Q: What does RPBE give for the (131) surface of MgRhCu4 in Cmmm?
A: The E_ads(C) from RPBE is 2.54 eV.